Formula & Symmetry & System & Functional & Remark & Density of states within about 0.2 eV of the Fermi level [states/eV per atom] \\
\hline
InAg$_{2}$ (001) & Cmcm & film 4.8 angstroms in thickness & r2SCAN+SOC & doubtful & 0.449 \\